PBEsol gives the (10-10) surface of ThPtAl (P-62m) (18.7 Å film) a surface energy σ of 1.66 J/m².
PET-OMat-S (machine-learned potential) gives a cubic MoTiV2(110) slab (F-43m, no. 216) (8.6 Å film) a surface energy σ of 2.03 J/m².
r2SCAN predicts that a rhombohedral MgNY3(10-10) slab (R-3c, no. 167) (3.9 Å film) has a surface energy σ of 1.13 J/m².
r²SCAN+D4 gives a trigonal Ag2Al2Ga4Mg3(10-10) slab (P-3m1, no. 164) (7.6 Å film) (remark: doubtful: it includes the strain energy of another functional's geometry) a surface energy σ of 1.17 J/m².
BEEF-vdW predicts that a hexagonal Al3Nb2Pt(10-10) slab (P63/mmc, no. 194) (9.0 Å film) (remark: doubtful: it includes the strain energy of another functional's geometry) has a surface energy σ of 2.11 J/m².
BEEF-vdW predicts that an orthorhombic Mg5Rh6Te(010) slab (Cmmm, no. 65) (13.1 Å film) (remark: doubtful: it includes the strain energy of another functional's geometry) has a surface energy σ of 1.62 J/m².
PBEsol gives a monoclinic CuIn2Sb2(001) slab (P21/c, no. 14) (11.2 Å film) a surface energy σ of 0.50 J/m².
PBEsol predicts that a monoclinic Cd3HgS3Se(010) slab (Cm, no. 8) (10.4 Å film) has a surface energy σ of 0.32 J/m².
r²SCAN+D3(BJ)-ATM+SOC gives a tetragonal Ag9Cu(110) slab (P4/m, no. 83) (4.5 Å film) (remark: doubtful: it includes the strain energy of another functional's geometry) a surface energy σ of 1.32 J/m².
MACE-MPA-0+D3(BJ) (machine-learned potential) gives a trigonal Be2LiNaP2(11-20) slab (P-3m1, no. 164) (5.5 Å film) a surface energy σ of 1.21 J/m².
LDA predicts that the (001) surface of SrPb2F6 (Immm) (12.4 Å film) has a surface energy σ of 0.51 J/m².
MACE-MPA-0 (machine-learned potential) predicts that an orthorhombic IrSiZr(100) slab (Pnma, no. 62) (13.0 Å film) has a surface energy σ of 2.37 J/m².
BEEF-vdW gives a scheelite GdO4V(001) slab (11.3 Å film) (remark: doubtful: it includes the strain energy of another functional's geometry) a surface energy σ of 0.64 J/m².
LDA predicts that a hexagonal Al3Au2CuHf3(10-10) slab (P-62m, no. 189) (11.6 Å film) (remark: doubtful: it includes the strain energy of another functional's geometry) has a surface energy σ of 2.34 J/m².
vdW-DF-C09 gives the (100) surface of HfPt2Si2 (I4/mmm) (5.9 Å film) (remark: doubtful: it includes the strain energy of another functional's geometry) a surface energy σ of 1.87 J/m².
LDA predicts that an orthorhombic Cu2O3(110) slab (Fdd2, no. 43) (11.2 Å film) (remark: doubtful: it includes the strain energy of another functional's geometry) has a surface energy σ of 1.69 J/m².